Simulation summary

anisotropic Eliashberg theory in PBEsol gives Ca4Cu3H12 in Im-3m a Tc obtained by solving the anisotropic Eliashberg equations of 0.8 K. anisotropic Eliashberg theory in PBEsol gives ThLa3 in No. 123 a Tc obtained by solving the anisotropic Eliashberg equations of 11.0 K. anisotropic Eliashberg theory in PBEsol gives Sc2YS3 in No. 194 a Tc obtained by solving the anisotropic Eliashberg equations of 1.6 K. anisotropic Eliashberg theory in PBEsol predicts that SrTaN2 in R-3m has a Tc obtained by solving the anisotropic Eliashberg equations of 8.7 K.